Task: estimate the ωB97X-D3(BJ) result for an intermediate of the gas-phase ligand exchange MoH2(EtCp)2 + AlH3 → MoH3(EtCp) + AlH2(EtCp) (in the singlet state, with the new bonds and those yet to be cleaved).
Answer: Mo-C distance (bond that the reaction breaks) 2.24 Å, Mo-C Mayer bond order (bond that the reaction breaks) 2.46, Al-H distance (bond that the reaction breaks) 1.76 Å, Al-H Mayer bond order (bond that the reaction breaks) 0.33, Mo-H distance (bond that the reaction forms) 1.73 Å and Mo-H Mayer bond order (bond that the reaction forms) 0.62